Simulation summary

According to HSE06 on r²SCAN geometries, an O atom (bonded to 1 Ga and 3 Zn; 3.39 Å from the defect) at an O vacancy holding one H (charge +1; as H on metal; the missing O was bonded to 2 In and 2 Zn; nearest metals In at 2.2 Å, Zn at 2.3 Å, Zn at 3.2 Å, In at 3.3 Å and Ga at 3.5 Å) in low-density a-InGaZnO₄ (ρ = 5.24 g/cm³) (remark: such values missed their lab check; a learned potential made the glass; includes a lasting rearrangement of the glass) has a ¹⁷O quadrupole coupling C_Q (eQV_zz/h) of -3.13 MHz.

According to PBEsol, SrTiO₃ (strontium titanium oxide) [Pm3̄m, No. 221] (cubic perovskite structure, in shear on (110) along [1-10], other stresses relaxed) (remark: not checked against measurements; in r2SCAN the structure is unstable, or nearly so, even before it's strained; earlier instabilities weren't tested) has a critical engineering shear strain at the stress peak of 31.5 %.

According to HSE06 on r²SCAN geometries, an extra Cu atom in hydrogenated amorphous silicon carbide (SiC:H) with 42% H (charge +1, mean over cells) (remark: not checked against measurements; the glass is a bond-switching model) has an activation barrier for moving 10 Å from the ground-state site of 1.43 eV.

At the r²SCAN level, an O atom (bonded to 3 In; 3.01 Å from the defect) at an O vacancy (charge +2; the missing O was bonded to 3 In; nearest metals In at 2.5 Å, In at 2.7 Å, In at 2.8 Å, In at 2.9 Å and In at 3.6 Å) in In₂O₃ in the amorphous state (remark: such values missed their lab check; a learned potential made the glass) shows a ¹⁷O quadrupole coupling C_Q (eQV_zz/h) of 5.26 MHz and an EFG asymmetry parameter η of 0.33.

According to HSE06, a C substitutional on Al in InAl₇N₈ (indium aluminum nitride) [Cm, No. 8] (an ordered alloy, on the 4b site with 4 N neighbours at a mean 1.89 Å) (remark: this method missed its lab check on levels) has a photoluminescence linewidth at 300 K for recombination of a valence-band hole with the defect in charge state 0 of 0.67 eV.

According to scalar-relativistic CCSD(T), a free pair of neutral rhodium and osmium atoms (lowest electronic state found, relative to the separate atoms) (remark: not checked against measurements; lacks spin-orbit coupling, which matters here) has an interaction energy ΔE_int at 1.8 Å of 0.720 eV.

According to optB88-vdW//rev-vdW-DF2, cyclo[CH2CH2CH2CHCH] adsorbed on Mo(110) (remark: the same calculation in rev-vdW-DF2 missed its lab check) has an adsorption energy (negative values indicate binding) of -1.73 eV and an E_f (vs. CH₄(g), H₂(g)) of 3.07 eV.

According to HSE06 on r²SCAN geometries, an O vacancy holding one H (charge 0; as H on metal; the missing O was bonded to 3 Ga; nearest metals Ga at 1.7 Å, Ga at 1.8 Å, Ga at 2.2 Å, Ga at 3.4 Å and Ga at 3.5 Å) in amorphous indium-gallium oxide (1:5 In:Ga) (remark: not checked against measurements; a learned potential made the glass; it may ionize in a larger cell; this form is never the stable one in HSE06) has an rms width of the whole ESR spectrum from In, Ga and H hyperfine coupling of 379.2 mT, a second-moment width √M2 of the full In, Ga and H ESR hyperfine envelope omitting the nucleus with the largest share of M2 of 32.9 mT and a spin-density participation ratio normalised to a cell of about 180 atoms of 0.039.

According to r²SCAN, the L12 Al3Sc(111) / CsCl-type IrAl(110) junction (listed from the bottom up, matched at 5:12 surface cells, strained by up to 1.8%, each crystal's close-packed rows turned from the last one's by 19°) (remark: an idealized interface; a layer is distorted or partly rebuilt) has an interlayer spacing (between the lower Al3Sc and the upper IrAl) of 2.25 Å, a shortest Al-Al distance (between the lower Al3Sc and the upper IrAl) of 2.66 Å, a shortest Al–Ir distance across the lower Al₃Sc/upper IrAl interface of 2.48 angstrom, a shortest Sc–Al distance across the lower Al₃Sc/upper IrAl interface of 2.75 angstrom and a shortest Sc–Ir distance across the lower Al₃Sc/upper IrAl interface of 2.58 angstrom.

According to optB88-vdW on rev-vdW-DF2 geometries, an ordered monolayer of the thiol C4H10S (R-SH → RS* + ½ H2, R = butyl) on adsorbate-free Au(111) surface (4.58 molecules per nm², 1 per cell) (remark: this kind of calculation missed its lab check; without the metal adatoms that real thiolates bind; such changes were mostly too negative; noisy by about 0.05 eV; without the herringbone reconstruction) has a work function shift relative to the uncoated surface of -1.43 eV.

According to r²SCAN-D4//ωB97X-D3(BJ), the gas-phase dissociation Hf(NMe2)2(NEtMe) → Hf(NMe2)2 + NEtMe (remark: not checked against measurements) has a ΔE_diss(0 K) of 3.89 eV.

At the a collision-limit estimate on PBE0-D3(BJ) level, the gas-phase reaction AsEt3 → AsEt2 + Et (remark: not checked against measurements) shows an upper-bound log10 k(p→∞) at 200 °C, with k in s⁻¹ of -7.6, an upper-bound log10 k(p→∞) at 300 °C, with k in s⁻¹ of -2.8 and an upper-bound log10 k(p→∞) at 400 °C, with k in s⁻¹ of 0.6.

According to transition-state theory on rev-vdW-DF2//r²SCAN+rVV10, the reaction Ru(dmpd)* + H2 → RuH* + Hdmpd on amorphous SiO2 with 4.1 OH per nm², carrying the product of O-H* + Ru(dmpd)2 → O-Ru(dmpd)* + Hdmpd (1.45 nm² cell, gas at 10 Pa) (remark: not checked against measurements; a spin crossing wasn't calculated; one patch of a glass that a learned potential made; the precursor's own reaction is doubtful; the slab has a lower form) has an Arrhenius activation energy for reaction from the adsorbed state (250 °C) of 0.37 eV, a lg(k/s⁻¹) for the reaction starting from the adsorbed state, 250 °C of 9.6, a lg(k_rev/s⁻¹), T = 250 °C of 12.7 and a log10(forward TOF / s⁻¹) at 250 °C, without the back reaction of 3.3.

At the r²SCAN level, the Fe-B pair (Feᵢ–B_Si) in Si (in its lowest form at each charge) shows a V_rel (q = 0) of -13.7 Å^3, a rate of change of formation energy with (001) in-plane biaxial tensile strain at charge 0 of 105 meV/%, a lowest slope of formation energy vs. tensile strain among defect orientations, uniaxial stress along [110], charge 0 of 41 meV/% and a dE_f/dε for uniaxial stress ∥ [110] (ε > 0 in tension, q = 0, max. over orientations) of 57 meV/%.

At the CCSD(T)//ωB97X-D3(BJ) level, the gas-phase dissociative ionization e⁻ + SiO2 → SiO⁺ + O + 2 e⁻ (remark: not checked against measurements) shows a minimum energy thermochemically required for the reaction at 0 K of 15.90 eV.

According to PBEsol on r²SCAN geometries, the recoil ejection of F from the surface of slab of Si₀.₅Ge₀.₅(100)-(2×1) with each dimer atom capped by a single H and HF subsequently added at an areal density of 1.6 nm⁻² (kick along the outward normal to the F atom, which has 1 F-Si bond to the surface and lies 0.23 Å below the highest atom, 1.22 nm² cell at 0 K) (remark: not checked against measurements) has an energy to remove a neutral F atom to infinity without relaxation of 6.61 eV.